Calculated properties

compound; space group; system; theory; remark; surface energy σ [J m⁻²]; lab value
As5 Ga2 In3 (100) surface; C2; d_slab = 14.0 Å; MACE-MPA-0 (machine-learned potential); -; 0.7; -
As1 In4 P1 Sb2 (112̄0) surface; P3m1; d_slab = 8.8 Å; r2SCAN; -; 0.4; -
Au2 Cu3 (0001) surface; R3̄m; d_slab = 10.7 Å; r2SCAN; -; 1.4; Cu0.6Au0.4 (alloy): mean surface energy 0.93 J/m² (1123 K)
Mg5 S1 Te4 (100) surface; I4̄m2; d_slab = 6.7 Å; PET-MAD-S 1.6+D3(BJ) (machine-learned potential); doubtful: the cells may differ in a second way, such as a distortion that only some of them made, so their differences needn't come from the stated change; 0.5; -
vacancy-ordered double perovskite rubidium hexachlorozirconate (111) surface; -; d_slab = 17.5 Å; BEEF-vdW; doubtful: it includes the strain energy of another functional's geometry; 0.1; -
FeCoPt4Ni4; P4mm; (110) surface, 5.6 Å film; EAM (force field); -; 2.4; -
Cu4 Ga2 Sc1 Zr1 (112̄0) surface; P6̄m2; d_slab = 4.2 Å; LDA; doubtful: it includes the strain energy of another functional's geometry; 1.8; -
Ge1 La3 N1 (100) surface; P4/mbm; d_slab = 3.5 Å; PET-OMat-S (machine-learned potential); -; 0.7; -